DFT results

surface reaction SiH₂I₂* → SiHI₂* + H* on silicon-terminated tetragonal WSi₂(112) precovered with 4.0 N(CH₃)₂/nm², A = 1.24 nm² by harmonic transition-state theory on RPBE//rev-vdW-DF2 (remark: the barrier may be too low, as DFT didn't follow the whole path; the reactant is unbound in this method, so this means little) => log10 of the forward rate constant in s⁻¹ (200 °C) 1.5, log10 of the forward rate constant in s⁻¹ (300 °C) 3.5, log10 of the forward rate constant in s⁻¹ (400 °C) 4.9
the reaction Ru(acac)2(CO)2* → Ru(acac)(CO)2* + acac* on Ru(0001) precovered with 5.0 O per nm², 1.59 nm² cell, acac: acetylacetonate by RPBE//rev-vdW-DF2 (remark: a lower path may have been missed; any barrier to entering the layer is left out; DFT didn't follow the whole path) => energy of the transition state relative to the gas-phase reactant 1.55 eV
first transition structure for scission of the Zr-O bond of Zr(OH)₃-OZr(OH)₃, a molecular model of ZrO₂, by the Cl⁻ ion in water, 3 further explicit waters, etchant at 1 mol/L, a path on which the metal first binds the new group; at this point: Zr-Cl forms by B3LYP-D4/C-PCM => angle between the forming bond and the bond to the leaving group 97 degrees
adsorbate-free Rh(111), C atom (in a molecule with no bond to the surface; bonded to 2 H, C and Ga; one of 3 alike) of intact adsorbed GaEt3, 1.01 nm⁻² coverage by r2SCAN+rVV10 (remark: at best metastable, as a reacted form is lower) => shortest bond length C-H 1.11 Å, longest bond length C-H 1.13 Å, bond length C-C 1.52 Å, bond length C-Ga 1.98 Å, height above the adsorbate-free surface's top heavy atom 2.7 Å
a Ga dangling bond (backed by three N) with added NH2 near the interface of Si3N4 on the polar faces of Al0.25Ga0.75N, 0.6 Å into the Al0.25Ga0.75N from interface 1, the metal face, (0001), of Al0.25Ga0.75N against Si3N4 by TASK (remark: one site in one model; a metastable level in HSE06; the glass itself may hold the carrier; a lower structure may be missing; the passivant also bonds to other atoms; the carrier is trapped on other atoms nearby; its depth differs with its charge; the same calculation in HSE06 missed its lab check) => transition level above valence band of Al0.25Ga0.75N (+2/0) 0.14 eV, transition level above valence band of Al0.25Ga0.75N (+1/0) 0.30 eV
Si0.5Ge0.5(100)-(2×1), with one Cl on each dimer atom, etch step (*Si)SiCl3 → *SiCl + SiCl2(g) (SiCl2 leaving; once the site has reacted with 2 Cl2), at the Si that starts bonded to Cl at 2.05, Cl at 2.05, Cl at 2.06 and Si at 2.46 Å, whose 2.06 Å bond breaks, whose 2.46 Å bond breaks, 1.22 nm² cell by r2SCAN+rVV10 (remark: includes the strain of a crowded layer; its k-points omit Γ, so the gap may be too wide; one random arrangement of the alloy) => highest occupied level of the slab (before the step, relative to vacuum) -6.35 eV, lowest unoccupied level of the slab (before the step, relative to vacuum) -4.72 eV
rutile germanium(IV) oxide, Si_Ge–As_Ge pair, charge 0, spin 1/2, about C2v symmetry, nucleus: Si with 6 O at 1.78 to 1.86 Å, part of the defect, 2.86 Å from the atom with the most spin by DD-PBE0 on HSE06 geometries (remark: this charge is never the stable one) => net spin on the atom (in its Voronoi cell) 0.005 electrons
Ru(chd)(CO)3 adsorbed on Al-terminated RuAl(100) precovered with 1.2 chd per nm², 1.61 nm² cell, chd: 1,3-cyclohexadiene by RPBE//rev-vdW-DF2 (remark: the same calculation in rev-vdW-DF2 missed its lab check on clean surfaces) => adsorption energy (negative if bound) 0.49 eV, change in adsorption energy from the clean surface (positive if weaker) 0.20 eV
TMS-functionalized α-cristobalite SiO₂(101) with 2.4 O-TMS and 2.4 OH per nm², surface Si atom (bonded to O and 2 C, and to S of the adsorbate; 1.4 Å below the adsorbate-free surface's top heavy atom) beside reacted atomic S (turned into CH3S (with CH3 from the slab, on Si)), 0.61 nm⁻² coverage by r2SCAN ΔSCF on r2SCAN+rVV10 geometries (remark: its lab check passed, but had no case like this; one of several forms of this termination; other products may be lower) => core-level Si 2p3/2 binding energy (from the vacuum level of the adsorbate-free surface, calibrated to one measured line) 106.00 eV, core-level Si 2p3/2 binding-energy shift (relative to the substrate's own line) -1.84 eV, initial-state part of the Si 2p3/2 shift (relative to the substrate's own line) -1.33 eV, final-state (screening) part of the Si 2p3/2 shift (relative to the substrate's own line) -0.51 eV
interstitial W in amorphous Zr₂Al₂O₇, charge +5, Fermi level at the gap centre, ⟨lowest-energy site⟩ averaged over the simulation cells by DD-PBE0 on r2SCAN geometries (remark: not checked against measurements; a learned potential made the glass) => solution energy (against a free W atom) -7.11 eV
adsorbate-free Pt(111), surface Pt atom (bonded to 9 Pt, and to Cl of the adsorbate; 0.1 Å above the adsorbate-free surface's top heavy atom) beside reacted ClF3 (split into ClF (on Pt) and 2 × F (on Pt)), 0.94 nm⁻² coverage by r2SCAN on r2SCAN+rVV10 geometries (remark: other products may be lower) => Bader charge of Pt (ground state) 0.09 e, Bader charge of Pt (with the core hole, counting its charge) 0.12 e
reactant complex of the gas-phase oxidative addition MoHCp(CO)2 + HI → MoH2CpI(CO)2, 2S+1 = 1 by PBE0-D3(BJ)//ωB97X-D3(BJ) (remark: not checked against measurements) => enthalpy at 298 K relative to the separated reactants -88.4 kJ/mol